{"formula": "TiSnSSe3", "sg": "Pm", "case": "sheet, 3 layers", "xc": "PBE+D3(BJ)", "nearest-neighbor distance averaged over all atoms [Å]": 2.539, "vertical height h between the lowest and highest atoms [Å]": 15.11, "mean layer spacing [Å]": 5.971}
{"formula": "orthorhombic AsGaInP", "sg": "I212121, No. 24", "xc": "HSE06@PBE", "calculated E_g [eV]": 1.2}
{"formula": "beta-N4Si3(0001)", "sg": "P63/m, No. 176", "case": "film thickness 7.3 Å", "xc": "WC", "calculated E_g^dir [eV]": 1.847, "measured": "bulk N4Si3 (c (cubic), Fd-3m): band gap 4.8 eV"}
{"formula": "AsGa(110)", "case": "film thickness 10.0 Å", "xc": "PBEsol+D3(BJ)", "electron affinity (EA) [eV]": 4.3, "measured": "electron affinity 4.07 eV (single crystal, (110) face, photoelectric threshold minus gap)"}
{"formula": "Hf2Si", "sg": "I4/mcm", "case": "neutral H interstitial, 24-atom cell, Si-rich", "xc": "DFT (LDA)", "E_form [eV]": -0.9}
{"formula": "Ru2Pt2NiAl5", "sg": "P4mm", "xc": "DFT (PBE)", "lowest zone-centre optic mode frequency (negative when imaginary) [cm^-1]": 61.34}
{"formula": "rhombohedral CdS3Sn(11-20)", "sg": "R-3, No. 148", "case": "film thickness 9.9 Å", "xc": "DFT (PBEsol)", "remark": "doubtful: it includes the strain energy of another functional's geometry", "surface formation energy [J/m²]": 0.4}
{"formula": "trigonal Se", "sg": "P3121, No. 152", "case": "neutral interstitial O, supercell of 27 atoms", "xc": "HSE06@PBE", "calculated width of the largest electronic gap close to E_F [eV]": 0.823, "calculated energy gap between occupied and unoccupied states [eV]": 0.823, "measured": "undoped Se (grey (trigonal), P3121): band gap 1.8 eV"}
{"formula": "Mg6SiGe2", "sg": "Immm", "case": "(100) surface, 9.1 Å film", "xc": "hybrid DFT (HSE06)", "electron affinity (EA) [eV]": 3.2}
{"formula": "monoclinic C2GeO4Si3", "sg": "C2, No. 5", "case": "two-dimensional (2D) nanosheet, 1-layer", "xc": "DFT (LDA)", "remark": "doubtful: it includes the strain energy of another functional's geometry", "heat of formation [eV atom⁻¹]": -1.5}
{"formula": "pyrochlore Hf2La2O7", "sg": "Fd-3m, No. 227", "xc": "PW91", "average volume per atom [Å³/atom]": 14}
{"formula": "Ge2STe", "sg": "Cm", "case": "(010) surface, 16.1 Å film", "xc": "hybrid DFT (HSE06)", "electron affinity (EA) [eV]": 3.9}
{"formula": "trigonal HgSe2Zn(11-20)", "sg": "P3m1, No. 156", "case": "film thickness 4.1 Å", "xc": "DFT (PBE)", "electron affinity (EA) [eV]": 3.5}
{"formula": "orthorhombic Hf3O8Ti", "sg": "Fmm2, No. 42", "xc": "DFT (PBE)", "a-axis lattice constant [Å]": 7.140, "lattice parameter b [Å]": 7.141, "c-axis lattice parameter [Å]": 10.49}
{"formula": "L11 CuPt(11-20)", "sg": "R-3m, No. 166", "case": "film thickness 9.6 Å", "xc": "DFT (PBE)", "calculated E_g [eV]": 0.0}
{"formula": "monoclinic GeMgO2", "sg": "P21/m, No. 11", "xc": "DFT (PBE)", "heat of formation [eV atom⁻¹]": -1.8}
{"formula": "BAl2P2As", "sg": "Imm2", "case": "(100) surface, 3.7 Å film", "xc": "SCAN", "electron affinity (EA) [eV]": 3.8}
{"formula": "niningerite (MgS)", "case": "(110) face, film thickness 7.3 Å", "xc": "PW91", "electron affinity (EA) [eV]": 3.4}
{"formula": "GeS", "case": "two-dimensional (2D) nanosheet", "xc": "revPBE", "electron affinity (EA) [eV]": 3.2}
{"formula": "monoclinic BiSbSeTe2", "sg": "P2/m, No. 10", "xc": "PET-OMat-S+D3(BJ) (machine-learned potential)", "bulk modulus B_0 [GPa]": 35}
{"formula": "orthorhombic AgAu2Sn(001)", "sg": "Cmcm, No. 63", "case": "film thickness 7.4 Å", "xc": "r2SCAN+D3(BJ)", "remark": "doubtful: it includes the strain energy of another functional's geometry", "surface formation energy [J/m²]": 0.9}
{"formula": "MnS", "sg": "Fm-3m", "case": "(110) surface, 6.8 Å film", "xc": "DFT (LDA)", "N(E) within ~0.2 eV of E_F [states/eV per atom]": 0.890, "spin polarization ratio near the Fermi energy [%]": -39.79, "max. atomic spin moment m_s [μB]": 3.340}
{"formula": "rhombohedral Bi2Te3", "sg": "R-3m, No. 166", "case": "two-dimensional (2D) nanosheet, 1-layer", "xc": "DFT (LDA)", "electron affinity (EA) [eV]": 4.6, "measured": "Bi2Te3 (R-3m): electron affinity 5.2 eV"}
{"formula": "Ti2VMoSi8", "sg": "C222", "xc": "DFT (PBEsol)", "N(E) within ~0.4 eV of E_F [states/eV per atom]": 0.373, "excess enthalpy over a mechanical mixture of F222 TiMoSi4 and F222 TiVSi4 [meV per atom]": -0.526}